Measurements on RuAsS (P21/c) find an optical gap of 1.2 eV (arsenopyrite type, 298 K, approximate, diffuse reflectance). HSE06 predicts that arsenopyrite-type RuAsS has a theoretical energy band gap of 1.56 eV. r²SCAN+rVV10 gives double perovskite Ba2YBiO6 (Fm-3m) a theoretical energy band gap of 2.86 eV. an optimally tuned hybrid with spin-orbit coupling predicts that Y3O4Cl (Cmcm, No. 63) has a theoretical energy band gap of 6.68 eV. HSE06 gives KNaCdO2 (C2/m, No. 12) a theoretical energy band gap of 2.51 eV.